Simulation summary

When orthorhombic VNb2CN2 (Amm2) is calculated with optB88-vdW, the density of states within about 0.2 eV of the Fermi energy is 0.493 states/eV per atom.

When hexagonal NbMoTe4 (P-6m2) is calculated with r²SCAN+rVV10, the cell volume per atom is 26.4 A^3/atom.